Within PBEsol + Landauer transport, the fcc Ir(111) / 4 atomic planes of Mo2N (fcc metal with ordered N in half of its octahedral holes)(001) / fcc Ir(111) junction (listed from the bottom up, matched at 17:6:17 surface cells, strained by up to 2.1%, each crystal's close-packed rows turned from the last one's by 4° then 4°, the two leads aligned) (remark: the same calculation in r2SCAN missed its lab check on sharp joins of pure metals; an idealized interface; a layer is distorted or partly rebuilt; a lower structure may exist) is found to have a specific resistance (resistance × area) of 2.67 fΩ m², a mean electron reflectivity of 83.6 % and an area-normalised Landauer conductance, G/A of 0.3135 ×10¹⁵ S/m².
the Mo2N (fcc metal with ordered N in half of its octahedral holes)(001) / fcc Cu(111) junction (stack order bottom → top, 3:10 coincidence-lattice match, strained by at most 1.5%, twist angle 14° between consecutive crystals' close-packed rows) was studied in LAK + Landauer transport (remark: the same calculation in r2SCAN missed its lab check on sharp joins of pure metals; an idealized interface; may not be converged), where its specific resistance (resistance × area) equals 2.62 fΩ m², its mode-averaged reflection probability of electrons injected from the bottom Mo<sub>2</sub>N electrode equals 66.6 %, its mean electron reflectivity seen from the upper Cu equals 75.7 % and its area-normalised Landauer conductance, G/A equals 0.2722 ×10¹⁵ S/m².